DFT results

- YSc₂N₃ (space group P2₁/m), (100) face, 11.3 Å thick layer: HISS (remark: doubtful: it includes the strain energy of another functional's geometry) surface formation energy 3.3 J m-2
- Ti2ZnAl (space group P4/mmm), (110) surface, 5.9 Å film: HSE06 (remark: doubtful: it includes the strain energy of another functional's geometry) surface formation energy 1.9 J m-2
- Au3Ag (space group P63/mmc), (0001) surface, 9.6 Å film: r2SCAN+rVV10 (remark: doubtful: it includes the strain energy of another functional's geometry) surface formation energy 1.1 J m-2
- Sr4Cu2Al3 (space group C2/m), (110) surface, 15.5 Å film: BEEF-vdW (remark: doubtful: it includes the strain energy of another functional's geometry) surface formation energy 0.7 J m-2
- LaIrNi₂ (space group R3m), (112̄0) face, 4.2 Å thick layer: r²SCAN surface formation energy 1.7 J m-2
- La₃RhAl₃Sn₂ (space group P6̄2m), (101̄0) face, 6.4 Å thick layer: HSE06 (remark: doubtful: it includes the strain energy of another functional's geometry) surface formation energy 0.9 J m-2
- Fe₂HfSi₂ (space group Pbcm), (010) face, 3.5 Å thick layer: PBEsol+SOC surface formation energy 2.6 J m-2
- Co₃Ag₂Al (space group C2/m), (100) face, 16.2 Å thick layer: r²SCAN (remark: doubtful: it includes the strain energy of another functional's geometry) surface formation energy 1.6 J m-2
- TaV2Co5 (space group I4/mmm), (100) surface, 7.2 Å film: PBEsol surface formation energy 3.3 J m-2
- Sr₂Ta₂O₇ (space group C2/m), (110) face, 5.6 Å thick layer: r²SCAN surface formation energy 0.7 J m-2
- AuCu (space group Pm3̄m), (110) face, 8.6 Å thick layer: PBEsol surface formation energy 1.3 J m-2
- CoCu (space group R3̄m), (112̄0) face, 7.4 Å thick layer: PBEsol surface formation energy 2.4 J m-2
- RhAuIn4 (space group P4/mmm), (101) surface, 14.8 Å film: PBEsol surface formation energy 0.8 J m-2
- Mg4Y3Cu2 (space group C2/m), (100) surface, 7.7 Å film: MS1 (remark: doubtful: it includes the strain energy of another functional's geometry) surface formation energy 0.9 J m-2
- ZrNbSb (space group Pnma), (100) face, 7.3 Å thick layer: HSEsol (remark: doubtful: it includes the strain energy of another functional's geometry) surface formation energy 2.4 J m-2
- CaAu2Al (space group R-3m), (11-20) surface, 8.9 Å film: MACE-MPA-0 (machine-learned potential) surface formation energy 0.8 J m-2